Simulation summary

| formula | case | method | remark | Bader charge on Ne [e] | maximum host-atom displacement [Å] | glass deformation energy E_def [eV] |
|---|---|---|---|---|---|---|
| vitreous Y2Si2O7 | one Ne atom, at one cell's bottleneck, in a ring of 2 Y, 2 Si and 4 O atoms, centred 1.53 Å from the nearest atom of the undisturbed glass, closest contact Ne to O 2.32 Å, at the transition state | r2SCAN+rVV10 | a learned potential made the glass; bonds of the glass change | -0.05 | 1.00 | 0.95 |
| vitreous SnO2 | one Ne atom, static, min.-energy site, 1 cell, d(center–nearest atom) = 1.88 Å in pristine glass, min. contact d(Ne···O) = 2.38 Å | r2SCAN+rVV10 | a learned potential made the glass | -0.05 | 0.56 | 0.30 |